DFT results

RuCu3Zn4 in P4/mmm, Ag substituting for Zn, 1 in 16 / PBEsol / substitution energy 0.61 eV
PdNF in P-1, S substituting for F, 1 in 12 / PBEsol / substitution energy 1.62 eV